Simulation summary

| compound | system | method | remark | result |
|---|---|---|---|---|
| pristine Cu(111) | reaction [C8H17O3P]H* + HfCp(NMe2)3 → [C8H17O3P]Hf(C5H5)(NMe2)2* + HNMe2 (HfCp(NMe2)3 = (cyclopentadienyl)tris(dimethylamido)hafnium) at a full inhibitor layer of octylphosphonic acid (bound by OctPO3H2 → PC8H18O3* + ½ H2; 5.4 per nm²), less one molecule per cell,, in-plane cell area 1.48 nm², pressure of the gas 10 Pa | transition-state theory on optB88-vdW//r2SCAN+rVV10 | not checked against measurements; a structure isn't fully relaxed; from a constrained structure, not a true saddle; the reference layer relaxed to a lower form; the top may be a constrained point on the way into the layer; with estimated vibrations | E_a(from adsorbed state, 250 °C) in the Arrhenius rate law 4.10 eV; log10 of the surface reaction rate constant relative to the adsorbed state, k in s⁻¹, T = 250 °C -26.8; log10 of the reaction probability per impingement at T = 250 °C -39.1 |
| bare cubic TaN(100), distorted | reaction Hf(NMe2)4 → C8H23HfN4* + H* (by C-H scission, on the surface's metal atoms; Hf(NMe2)4 = tetrakis(dimethylamido)hafnium) at a full inhibitor layer of ethanol (bound by EtOH → C2H5O* + ½ H2; 7.8 per nm²), less one molecule per cell,, in-plane cell area 1.54 nm², pressure of the gas 10 Pa | transition-state theory on rev-vdW-DF2//r2SCAN+rVV10 | not checked against measurements; its electronic state is in doubt; the ideal slab's distortion is peculiar to this cell; with estimated vibrations | E_a(from adsorbed state, 250 °C) in the Arrhenius rate law 2.41 eV; log10 of the surface reaction rate constant relative to the adsorbed state, k in s⁻¹, T = 250 °C -16.6; log10 of the reaction probability per impingement at T = 250 °C -31.2 |
| a-Si3N4 with 4.3 NH2/nm² and 4.3 NH/nm² | reaction N-H* + Hf(NMe2)4 → N-Hf(NMe2)3* + HNMe2 (Hf(NMe2)4 = tetrakis(dimethylamido)hafnium) at a full inhibitor layer of pinacolborane (bound by HBpin + H* → BC6H12O2* + H2; 1.7 per nm²), in-plane cell area 1.16 nm², pressure of the gas 10 Pa | transition-state theory on optB88-vdW//r2SCAN+rVV10 | not checked against measurements; its edge-sharing tetrahedra may be unusually reactive; one patch of a glass that a learned potential made; the slab has a lower form; with estimated vibrations | E_a(from adsorbed state, 250 °C) in the Arrhenius rate law 1.51 eV; log10 of the surface reaction rate constant relative to the adsorbed state, k in s⁻¹, T = 250 °C -7.6; log10(k_rev/s⁻¹) at 250 °C 10.7; log10 of the reaction probability per impingement at T = 250 °C -16.5 |
| bare Ir(111) | reaction HfCl4 → HfCl3* + Cl* at a full inhibitor layer of butanethiol (bound by BuSH → C4H9S* + ½ H2; 5.7 per nm²), less one molecule per cell,, 1.59 nm² cell, gas at 10 Pa | transition-state theory on optB88-vdW//r2SCAN+rVV10 | not checked against measurements; with estimated vibrations | E_a(from adsorbed state, 250 °C) in the Arrhenius rate law 1.35 eV; log10 of the surface reaction rate constant relative to the adsorbed state, k in s⁻¹, T = 250 °C 0.1; log10(k_rev/s⁻¹) at 250 °C 3.8; log10 of the forward rate per site in s⁻¹ at 250 °C, ignoring the reverse reaction -5.8 |
| pristine W(110) | reaction HfCl4 → HfCl3* + Cl* at a full inhibitor layer of 1-octanethiol (bound by OctSH → C8H17S* + ½ H2; 6.1 per nm²), less one molecule per cell,, in-plane cell area 1.48 nm², pressure of the gas 10 Pa | transition-state theory on optB88-vdW//r2SCAN+rVV10 | not checked against measurements; from a constrained structure, not a true saddle; the inhibitors move aside, over an unknown barrier; the top may be a constrained point on the way into the layer; with estimated vibrations | E_a(from adsorbed state, 250 °C) in the Arrhenius rate law 1.10 eV; log10 of the surface reaction rate constant relative to the adsorbed state, k in s⁻¹, T = 250 °C 1.5; log10(k_rev/s⁻¹) at 250 °C 5.6; log10 of the forward rate per site in s⁻¹ at 250 °C, ignoring the reverse reaction -7.9 |
| a-SiO2 with a surface OH coverage of 4.1 per nm² | reaction O-H* + RuCpEt(CO)2 → O-RuEt(CO)2* + CpH (RuCpEt(CO)2 = dicarbonyl(cyclopentadienyl)(ethyl)ruthenium) at a full inhibitor layer of acetic acid (bound by AcOH + OH* → C2H3O2* + H2O; 3.4 per nm²), less one molecule per cell,, in-plane cell area 1.45 nm², pressure of the gas 10 Pa | transition-state theory on HSE06-D3(BJ)//r2SCAN+rVV10 | not checked against measurements; one patch of a glass that a learned potential made; the slab has a lower form; with estimated vibrations | E_a(from adsorbed state, 250 °C) in the Arrhenius rate law 1.45 eV; log10 of the surface reaction rate constant relative to the adsorbed state, k in s⁻¹, T = 250 °C -1.7; log10(k_rev/s⁻¹) at 250 °C 7.1; Arrhenius-form activation energy for release of the gaseous product from the surface at 250 °C 0.85 eV; log10 of the desorption rate constant of the gaseous product in s⁻¹ at 250 °C 8.4; log10 of the reaction probability per impingement at T = 250 °C -13.7 |
| a-Al2O3 with a surface OH coverage of 7.2 per nm² | reaction C4H7O2* + H2 → nPrCOOH + H* at a full inhibitor layer of butanoic acid (bound by nPrCOOH + OH* → C4H7O2* + H2O; 4.5 per nm²), in-plane cell area 1.11 nm², pressure of the gas 10 Pa | transition-state theory on optB88-vdW//r2SCAN+rVV10 | r2SCAN+rVV10 missed its lab check on layers' densities and losses; a higher saddle may lie on the way; one patch of a glass that a learned potential made; the reference surface relaxed to a lower form; the slab has a lower form | E_a(from adsorbed state, 250 °C) in the Arrhenius rate law 2.05 eV; log10 of the surface reaction rate constant relative to the adsorbed state, k in s⁻¹, T = 250 °C -8.3; log10(k_rev/s⁻¹) at 250 °C 6.9; log10 of the reaction probability per impingement at T = 250 °C -21.8 |
| Si(100)-(2×1):Cl with one Cl per dimer atom | reaction MoOCl4 → MoOCl4 (which only trades Cl with the surface, and is left with no bond to it), in-plane cell area 1.18 nm², pressure of the gas 10 Pa | transition-state theory on r2SCAN+rVV10 | this method missed its lab check on sticking probabilities; the saddle covers only part of the step | E_a(from adsorbed state, 250 °C) in the Arrhenius rate law 1.01 eV; log10 of the frequency factor for reaction of the adsorbed molecule in s⁻¹ at 250 °C 11.7; log10 of the surface reaction rate constant relative to the adsorbed state, k in s⁻¹, T = 250 °C 2.0; log10 of the forward rate per site in s⁻¹ at 250 °C, ignoring the reverse reaction -7.1 |
| amorphous WO3 with 4.1 OH per nm² (a model of tungsten's native oxide), carrying the product of O-H* + Ru(C6H6)(chd) → O-Ru(C6H6)(chd·H)* | reaction Ru(C6H6)(chd·H)* + H2 → Ru(chd·H)(H2)* + C6H6 (with the co-reactant's H-H bond parted), in-plane cell area 1.46 nm², pressure of the gas 10 Pa | transition-state theory on rev-vdW-DF2//r2SCAN+rVV10 | not checked against measurements; a higher saddle may lie on the way; a lower path may exist; an unconfirmed saddle; one patch of a glass that a learned potential made; with estimated vibrations | E_a(from adsorbed state, 250 °C) in the Arrhenius rate law 0.41 eV; log10 of the surface reaction rate constant relative to the adsorbed state, k in s⁻¹, T = 250 °C 7.6; log10 of the reaction probability per impingement at T = 250 °C -4.5 |
| surface-hydroxylated (-111)-oriented monoclinic HfO2 carrying 2.3 terminally bound and 2.3 bridged OH per nm² | reaction O-H* + Ru(EtCp)2 → O-Ru(EtCp)* + EtCpH (Ru(EtCp)2 = bis(ethylcyclopentadienyl)ruthenium), in-plane cell area 1.31 nm², pressure of the gas 10 Pa | transition-state theory on rev-vdW-DF2//r2SCAN+rVV10 | this method missed its lab check on sticking probabilities | E_a(from adsorbed state, 250 °C) in the Arrhenius rate law 1.84 eV; log10 of the surface reaction rate constant relative to the adsorbed state, k in s⁻¹, T = 250 °C -5.0; log10(k_rev/s⁻¹) at 250 °C 8.5; log10 of the reaction probability per impingement at T = 250 °C -15.7 |
| pristine Ru(0001) | reaction Hf(NMe2)4 → C8H23HfN4* + H* (by C-H scission; Hf(NMe2)4 = tetrakis(dimethylamido)hafnium) at a full inhibitor layer of 1-octanethiol (bound by OctSH → C8H17S* + ½ H2; 5.7 per nm²), less one molecule per cell,, in-plane cell area 1.57 nm², pressure of the gas 10 Pa | transition-state theory on rev-vdW-DF2//r2SCAN+rVV10 | not checked against measurements; from a constrained structure, not a true saddle; the reference layer relaxed to a lower form; with estimated vibrations | E_a(from adsorbed state, 250 °C) in the Arrhenius rate law 3.25 eV; log10 of the surface reaction rate constant relative to the adsorbed state, k in s⁻¹, T = 250 °C -22.7; log10 of the reaction probability per impingement at T = 250 °C -37.6 |
| model native oxide of Mo: a-MoO3, 4.1 OH nm⁻² | reaction O-H* + MoCl5 → O-MoCl4* + HCl at a full inhibitor layer of bis(dimethylamino)dimethylsilane (bound by SiMe2(NMe2)2 + H* → SiC4H12N* + C2H7N; 2.0 per nm²), in-plane cell area 1.46 nm², pressure of the gas 10 Pa | transition-state theory on rev-vdW-DF2//r2SCAN+rVV10 | not checked against measurements; a structure isn't fully relaxed; from a constrained structure, not a true saddle; its electronic state is in doubt; one patch of a glass that a learned potential made; with estimated vibrations | E_a(from adsorbed state, 400 °C) in the Arrhenius rate law 0.70 eV; log10 of the surface reaction rate constant relative to the adsorbed state, k in s⁻¹, T = 400 °C 8.9 |
| bare NiSi(010), in the setting Pnma, whose b is the shortest axis | reaction Hf(NEtMe)4 → HfC9H24N3* + C3H8N* (Hf(NEtMe)4 = tetrakis(ethylmethylamido)hafnium), 2.26 nm² cell, gas at 10 Pa | transition-state theory on r2SCAN+rVV10 | this method missed its lab check on sticking probabilities; the slab has a lower form | E_a(from adsorbed state, 250 °C) in the Arrhenius rate law 0.28 eV; log10 of the frequency factor for reaction of the adsorbed molecule in s⁻¹ at 250 °C 13.2; log10 of the surface reaction rate constant relative to the adsorbed state, k in s⁻¹, T = 250 °C 10.5; log10(k_rev/s⁻¹) at 250 °C 5.2; log10 of the reaction probability per impingement at T = 250 °C 0.0 |
| pristine Pt(111) | reaction Ru(chd)(CO)3 → Ru(chd)(CO)2* + CO* (Ru(chd)(CO)3 = tricarbonyl(1,3-cyclohexadiene)ruthenium), in-plane cell area 1.07 nm², pressure of the gas 10 Pa | transition-state theory on optB88-vdW//r2SCAN+rVV10 | r2SCAN+rVV10 missed its lab check on sticking probabilities; a higher saddle may lie on the way; an unconfirmed saddle; from a constrained structure, not a true saddle; its electronic state is in doubt; the adsorbed molecule has a nearly broken bond | E_a(from adsorbed state, 250 °C) in the Arrhenius rate law 0.12 eV; log10 of the surface reaction rate constant relative to the adsorbed state, k in s⁻¹, T = 250 °C 11.7 |
| clean TiN(100) | reaction [C2H5S]* + Ru(tmm)(CO)3 → [C2H5S]Ru(tmm)(CO)2* + CO (Ru(tmm)(CO)3 = tricarbonyl(trimethylenemethane)ruthenium) at a full inhibitor layer of diethyl disulfide (bound by Et2S2 → 2 C2H5S*; 2.8 per nm²), less one molecule per cell,, in-plane cell area 1.78 nm², pressure of the gas 10 Pa | transition-state theory on rev-vdW-DF2//r2SCAN+rVV10 | not checked against measurements; a higher saddle may lie on the way; from a constrained structure, not a true saddle; with estimated vibrations | E_a(from adsorbed state, 250 °C) in the Arrhenius rate law 2.64 eV; log10 of the surface reaction rate constant relative to the adsorbed state, k in s⁻¹, T = 250 °C -12.4; log10 of the reaction probability per impingement at T = 250 °C -24.1 |
| pristine Co(0001) | reaction Ru(EtCp)(NC4H4) → C11H12NRu* + H* (by C-H scission; Ru(EtCp)(NC4H4) = (ethylcyclopentadienyl)(pyrrolyl)ruthenium), in-plane cell area 0.84 nm², pressure of the gas 10 Pa | transition-state theory on optB88-vdW//r2SCAN+rVV10 | r2SCAN+rVV10 missed its lab check on sticking probabilities; a higher saddle may lie on the way; crowded by its periodic images; the adsorbed molecule has a nearly broken bond | E_a(from adsorbed state, 250 °C) in the Arrhenius rate law 1.19 eV; log10 of the surface reaction rate constant relative to the adsorbed state, k in s⁻¹, T = 250 °C 1.5 |
| a-InGaZnO4 with a surface OH coverage of 6.9 per nm² | reaction Ru(dmbd)(CO)3 → Ru(dmbd)(CO)2* + CO (Ru(dmbd)(CO)3 = tricarbonyl(2,3-dimethylbutadiene)ruthenium), in-plane cell area 1.16 nm², pressure of the gas 10 Pa | transition-state theory on optB88-vdW//r2SCAN+rVV10 | r2SCAN+rVV10 missed its lab check on sticking probabilities; one patch of a glass that a learned potential made; the slab has a lower form | E_a(from adsorbed state, 250 °C) in the Arrhenius rate law 1.40 eV; log10 of the surface reaction rate constant relative to the adsorbed state, k in s⁻¹, T = 250 °C -0.8; log10(k_rev/s⁻¹) at 250 °C 7.9; log10 of the reaction probability per impingement at T = 250 °C -10.1 |
| hydroxylated monoclinic ZrO2(-111), with 4.5 bridging OH per nm² | reaction O-H* + Ru(C6H6)(chd) → O-Ru(C6H6)(chd·H)* (Ru(C6H6)(chd) = (benzene)(1,3-cyclohexadiene)ruthenium), 1.33 nm² cell, gas at 10 Pa | transition-state theory on ωB97M-V//r2SCAN+rVV10 | r2SCAN+rVV10 missed its lab check on sticking probabilities; a lower path may exist; the saddle may be that of another motion; with estimated vibrations | E_a(from adsorbed state, 250 °C) in the Arrhenius rate law 1.22 eV; log10 of the surface reaction rate constant relative to the adsorbed state, k in s⁻¹, T = 250 °C 0.3; log10(k_rev/s⁻¹) at 250 °C 10.9; log10 of the forward rate per site in s⁻¹ at 250 °C, ignoring the reverse reaction -4.1 |
| Mo(110) with a (2×1) array of threefold-coordinated O adatoms at a coverage of 0.5 ML | reaction [C4H9S]* + MoO2Cl2 → Cl* + [C4H9S]MoO2Cl at a full inhibitor layer of butanethiol (bound by BuSH → C4H9S* + ½ H2; 5.0 per nm²), in-plane cell area 1.82 nm², pressure of the gas 10 Pa | transition-state theory on r2SCAN+rVV10 | not checked against measurements; from a constrained structure, not a true saddle; the top may be a constrained point on the way into the layer; with estimated vibrations | E_a(from adsorbed state, 400 °C) in the Arrhenius rate law 1.40 eV; log10 of the frequency factor for reaction of the adsorbed molecule in s⁻¹ at 400 °C 12.2; log10 of the surface reaction rate constant relative to the adsorbed state, k in s⁻¹, T = 400 °C 1.7; log10(k_rev/s⁻¹) at 400 °C 11.7; log10 of the reaction probability per impingement at T = 400 °C -10.4 |
| disordered RuO2/Ru(0001) with 3.8 OH nm⁻², a stand-in for ruthenium's native oxide | reaction MoCl5 → MoCl4* + Cl* at a full inhibitor layer of acetylacetone (enol) (bound by Hacac + OH* → C5H7O2* + H2O; 2.5 per nm²), less one molecule per cell,, in-plane cell area 1.57 nm², pressure of the gas 10 Pa | transition-state theory on r2SCAN+rVV10 | not checked against measurements; one patch of a glass that a learned potential made; with estimated vibrations | E_a(from adsorbed state, 400 °C) in the Arrhenius rate law 0.80 eV; log10 of the frequency factor for reaction of the adsorbed molecule in s⁻¹ at 400 °C 13.2; log10 of the surface reaction rate constant relative to the adsorbed state, k in s⁻¹, T = 400 °C 7.2; log10 of the forward rate per site in s⁻¹ at 400 °C, ignoring the reverse reaction 4.1 |
| bare C54-TiSi2(001) | reaction C5H4N* + H2O → pyridine + OH* at a full inhibitor layer of pyridine (bound by pyridine → C5H4N* + H*; 3.8 per nm²), 1.57 nm² cell, gas at 10 Pa | transition-state theory on rev-vdW-DF2//r2SCAN+rVV10 | r2SCAN+rVV10 missed its lab check on layers' densities and losses; the slab has a lower form | E_a(from adsorbed state, 250 °C) in the Arrhenius rate law 0.60 eV; log10 of the surface reaction rate constant relative to the adsorbed state, k in s⁻¹, T = 250 °C 7.6; log10 of the reaction probability per impingement at T = 250 °C -5.8 |
| hydroxylated wurtzite ZnO(0001), with 5.6 bridging OH per nm² | reaction Ru(dmbd)(CO)3 → RuC9H10O3* (in which the surface's O-H bond parts; Ru(dmbd)(CO)3 = tricarbonyl(2,3-dimethylbutadiene)ruthenium), 1.08 nm² cell, gas at 10 Pa | transition-state theory on optB88-vdW//r2SCAN+rVV10 | r2SCAN+rVV10 missed its lab check on sticking probabilities; a lower, reacted state exists; the polar slab has an unscreened field | E_a(from adsorbed state, 250 °C) in the Arrhenius rate law 0.56 eV; log10 of the surface reaction rate constant relative to the adsorbed state, k in s⁻¹, T = 250 °C 6.4; log10(k_rev/s⁻¹) at 250 °C 6.7; log10 of the forward rate per site in s⁻¹ at 250 °C, ignoring the reverse reaction -0.1 |
| hydroxylated rutile-type SnO2(110) with 4.7 μ1-OH and 4.7 μ2-OH per nm² | reaction O-H* + MoO2Cl2 → O-MoO2Cl* + HCl at a full inhibitor layer of (dimethylamino)trimethylsilane (bound by SiMe3(NMe2) + H* → SiC3H9* + C2H7N; 2.3 per nm²), less one molecule per cell,, in-plane cell area 1.29 nm², pressure of the gas 10 Pa | transition-state theory on rev-vdW-DF2//r2SCAN+rVV10 | not checked against measurements; sensitive to the slab's thickness; with estimated vibrations | E_a(from adsorbed state, 400 °C) in the Arrhenius rate law 0.64 eV; log10 of the surface reaction rate constant relative to the adsorbed state, k in s⁻¹, T = 400 °C 8.4; log10(k_rev/s⁻¹) at 400 °C 10.2; log10 of the reaction probability per impingement at T = 400 °C -4.9 |
| Ge(100)-(2×1):H with one H per dimer atom | reaction Ge-H* + MoF6 → Ge-F* + MoHF5, in-plane cell area 1.28 nm², pressure of the gas 10 Pa | transition-state theory on rev-vdW-DF2//r2SCAN+rVV10 | this method missed its lab check on sticking probabilities; a higher saddle may lie on the way; an electron probably moves on adsorption; the path was followed in a higher electronic state | E_a(from adsorbed state, 250 °C) in the Arrhenius rate law 1.04 eV; log10 of the surface reaction rate constant relative to the adsorbed state, k in s⁻¹, T = 250 °C 1.0 |
| GaN(0001) with every outermost Ga atom capped, 75% by OH and 25% by H2O | reaction O-H* + Hf(NMe2)4 → O-Hf(NMe2)3* + HNMe2 (with further changes of bonds; Hf(NMe2)4 = tetrakis(dimethylamido)hafnium), in-plane cell area 1.05 nm², pressure of the gas 10 Pa | transition-state theory on rev-vdW-DF2//r2SCAN+rVV10 | this method missed its lab check on sticking probabilities; a lower path may exist; a lower, reacted state exists; the polar slab has an unscreened field; the slab has a lower form | E_a(from adsorbed state, 250 °C) in the Arrhenius rate law 0.24 eV; log10 of the surface reaction rate constant relative to the adsorbed state, k in s⁻¹, T = 250 °C 10.4; log10 of the reaction probability per impingement at T = 250 °C -5.6 |